DFT results

Formula, Method, Calculated band gap Eg [eV]
Heusler LiNi2Ge, DFT (r2SCAN), 0.00